Computed values

| formula | space group | system | experiment | method | formation energy [eV per atom] |
|---|---|---|---|---|---|
| Sr2InReO6 | P21/c | - | - | r2SCAN meta-GGA | -2.39 |
| LiMnAs | #93 | - | - | r2SCAN meta-GGA | -0.68 |
| L21 ScAu2In | - | - | - | r2SCAN meta-GGA | -0.69 |
| LiBO2 | #122 | - | LiBO2 (monoclinic, P21/c): formation enthalpy -1019.2 kJ/mol (298 K) | PBE0 | -2.49 |
| VMoF6 | #225 | - | - | r2SCAN meta-GGA | -2.92 |
| Sr2CoN2 | I4/mmm | - | - | r2SCAN meta-GGA | -0.69 |
| Li2TlBO3 | C2/m | - | - | r2SCAN meta-GGA | -2.03 |
| TeO3 | #148 | no spin | TeO3 (R-3c): formation enthalpy -352 kJ/mol, or -0.911 eV/atom | r²SCAN+U | -0.99 |